| Formula | Symmetry | Functional | Remark | me* [m_e] |
|---|---|---|---|---|
| Na2Li2ZrO4 | C2/m, no. 12 | SG4 | - | 0.59 |
| KMgPCl6 | P312, no. 149 | LMBJ | - | 3.93 |
| HfTi2Pt4Bi4 | I-42m, no. 121 | r²SCAN | - | 0.31 |
| LiScI4 | P2/m | rVV10 | doubtful | 0.97 |
| TaIrCuAl | F-43m, no. 216 | r²SCAN | - | 0.35 |
| Ca2Cu4SeS3 | Cm, no. 8 | r2SCAN+rVV10 | - | 0.21 |
| BaPO3 | R3m, no. 160 | GGA-PBEsol | - | 1.49 |
| Li2HfCl6 | R-3, no. 148 | r2SCAN+rVV10 | doubtful | 2.92 |
| Ga4AlAs2Sb3 | Cm, no. 8 | r²SCAN | - | 0.05 |
| Mg2Zn2STe2Se | Pm, no. 6 | PBEsol+D3(BJ) | - | 0.15 |
| Cs5CuAs2 | R-3m, no. 166 | LDA | - | 0.21 |
| CsCdAs | P4/nmm, no. 129 | r²SCAN | - | 0.23 |
| Cs2TeS2 | Cmc2_1, no. 36 | HISS | - | 0.53 |
| Sr6GeO8 | Fm-3m, no. 225 | r²SCAN | - | 0.40 |
| NaYSSe | R3m, no. 160 | TASK | - | 0.57 |
| Ca2ScAuO6 | Fm-3m | LDA | doubtful | 0.51 |
| LiLa2TaS4O2 | P1 | vdW-DF2 | - | 1.13 |
| LaWN3 | Cmcm, no. 63 | r²SCAN | - | 1.03 |
| HfAuAl | F-43m | LDA | - | 0.32 |
| CsKLi2ZrSe4 | P2, no. 3 | GGA-PBEsol | doubtful | 1.19 |
| BiAsTe3 | P2_1/m, no. 11 | MVS | - | 0.24 |
| Cs2ThPbSeS3 | Pm, no. 6 | HSE | - | 0.62 |
| Cd3HgS3Te | Pc | GGA-PBEsol | - | 0.07 |
| MnZn3Se4 | P-43m | HSE | - | 0.17 |